DFT results

1. NiPdRh₄Zn₆ in I4/mmm: WC calculated VBM–CBM gap 0.00 eV